Calculated properties

Calculations on the Li_i–Pt_Si complex in diamond cubic silicon [Fd-3m, #227] (charge -1, spin 1, about Cs symmetry, nucleus: Si with 4 Si at 2.35 to 2.36 Å, 3.82 Å from the atom with the most spin, mean of 2 alike) with HSE06 (remark: the ground state is unsure; sensitive to the k-mesh; rough, as it's sensitive to the k-mesh; the isotropic part lacks core polarization) yield an isotropic ²⁹Si hyperfine coupling a of -15.2 MHz and an axial ²⁹Si hyperfine coupling b (A∥ = a + 2b) of -1.66 MHz.
With DD-PBE0 on HSE06 geometries, we obtain for the Be_Si–Be_Si complex in 4H-silicon carbide [P6_3mc, #186] (4H polytype, charge -1, spin 1/2, on the hexagonal site of Si and the hexagonal site of Si, about C1 symmetry, nucleus: Si with 4 C at 1.84 to 1.93 Å, 1.87 Å from the atom with the most spin) (remark: the isotropic part lacks core polarization) an isotropic ²⁹Si hyperfine coupling a of 22.4 MHz and an axial ²⁹Si hyperfine coupling b (A∥ = a + 2b) of -0.89 MHz.